Calculated properties

Within r2SCAN+rVV10, Hf0.5Zr0.5O2 in the orthorhombic Pbcn structure with 3.12% Ba and 6.25% Ta substitution on the cation sublattice (fully relaxed, single Zr15Hf14Ta2BaO64 SQS) is found to have an average effective coordination number of Ba of 6.5, an average length of bonds to Ba of 2.515 Å, an average effective coordination number of O of 2.8 and an average length of bonds to O of 2.081 Å.